Simulation summary

* CaZn4Al2 (I4/mmm), Ga substituting for Al, 1 in 8: DFT-PBEsol density of states within about 0.4 eV of the Fermi level 0.390 states/eV per atom
* CuIr2O6 (No. 136): HISS density of states within about 0.4 eV of the Fermi level 0.315 states/eV per atom